an optimally tuned hybrid (PBE-based, with a spin-orbit correction) gives orthorhombic BaBr2 an offset of the lowest direct gap above the band gap, calculated with the optimally tuned hybrid of 0.00 eV.
r2SCAN predicts that BaPa2O6 (R32, rhombohedral) has a net magnetization of 0.0 μB per atom.
r2SCAN predicts that Hf2MoRe3 (R-3m) has a formation enthalpy of -0.4 eV atom⁻¹.
PBE predicts that LiYB4 (Cmmm, orthorhombic) has a V/N of 10 Å3/atom.
r2SCAN predicts that Na2MgGe5 (P1, triclinic) has a theoretical bandgap energy of 0.0 eV.
r²SCAN+rVV10 predicts that RbPtHg3 (P63/mmc) has a theoretical bandgap energy of 0.0 eV.
r2SCAN predicts that Li3N (Pm-3m, cubic) has a net magnetization of 0.0 μB per atom.
r²SCAN+rVV10 predicts that Tl4(SeO3)(SeO4) (Cm, monoclinic) has a V/N of 19 Å3/atom.
r2SCAN gives Cs2CuAuF8 (Immm, orthorhombic) a net magnetization of 0.0 μB per atom.
HSE06 predicts that Na2HfS3 (C2/m, monoclinic) has a theoretical minimum direct band gap of 3.14 eV.
PBE predicts that Ir4Cu2B3 (Amm2) has a formation enthalpy of -0.2 eV atom⁻¹.
r2SCAN gives Cs3Y2Sb3 (Pmmn, orthorhombic) a net magnetization of 0.0 μB per atom.
r²SCAN+rVV10 predicts that Bi2Sn2Ge5Te10 (R3m) has a V/N of 30 Å3/atom.
r²SCAN+rVV10 gives TlNiBr3 (P63/mmc, hexagonal) a net magnetization of 0.0 μB per atom.
r²SCAN+rVV10 predicts that Hg3WO6 (P-1) has a net magnetization of 0.0 μB per atom.
r²SCAN+rVV10 predicts that GdAuSb (P63/mmc, hexagonal) has a net magnetization of 0.0 μB per atom.
r²SCAN+U gives CaVF5 (C2/c, monoclinic) a net magnetization of 0.0 μB per atom.
r2SCAN predicts that La3CoO (P-3m1, trigonal) has a V/N of 26 Å3/atom.
r2SCAN predicts that Sc2Ir2In (P4/mbm, tetragonal) has a net magnetization of 0.0 μB per atom.
r²SCAN+rVV10 predicts that Rb2NaNiCl6 (Fm-3m) has a theoretical density of 3.14 g/cm3, a cohesive energy (E_coh) of 3.26 eV atom⁻¹ and a DOS(EF) of 0.474 per eV per atom.
HSE06 predicts that RbLuHf2O6 (Pmc21, orthorhombic) has a theoretical bandgap energy of 6.0 eV.
r²SCAN+U gives CaPtF6 (R-3) a formation enthalpy of -2.6 eV atom⁻¹.
PBEsol predicts that CsC2N3 (P1, triclinic) has a formation enthalpy of -0.3 eV atom⁻¹.
As measured, LaIrSi3 (I4mm) has a band gap of 0 eV (a metal, no gap). RPBE gives LaIrSi3 (I4mm, tetragonal) (compare: mixture) a bandgap computed using the RPBE functional of 0.00 eV.
r²SCAN+D4 gives OH2I2 (P21, monoclinic) (treated as non-magnetic) a theoretical density of 3.61 g/cm3.
HSE06 gives GeO (P4/nmm, tetragonal) a V/N of 14 Å3/atom.
PBE gives Pb2BeF6 (C2) a theoretical density of 6.28 g/cm3, a formation energy ΔEcp relative to the most competing phases of 21 meV per atom and a cohesive energy (E_coh) of 4.48 eV atom⁻¹.
PBE gives Cs2PtCr2S4 (Fmmm, orthorhombic) a largest site-resolved magnetic moment of 3.00 Bohr magnetons, a saturation magnetization of 0.00 T and an energy advantage of parallel spin alignment over the best alternative arrangement of -168 meV per magnetic atom.
Experiment gives EuAl2 (Fd-3m) a density of 5.098 g/cm³ (X-ray density). r2SCAN gives EuAl2 (Fd-3m) a theoretical density of 5.26 g/cm3, a formation energy ΔEcp relative to the most competing phases of -33 meV per atom, a cohesive energy (E_coh) of 3.56 eV atom⁻¹ and a DOS(EF) of 0.75 per eV per atom.
PBE predicts that CuSbF8 (Cmme) has a theoretical minimum direct band gap of 0.79 eV.
r2SCAN predicts that ReCo2Pd2 (I4/mmm) has a net magnetization of 0.0 μB per atom.
r²SCAN+rVV10 gives Au2(Se2O5)(SeO3)2 (C2/c, monoclinic) a theoretical density of 5.93 g/cm3, a formation energy ΔEcp relative to the most competing phases of -17 meV per atom and a cohesive energy (E_coh) of 3.54 eV atom⁻¹.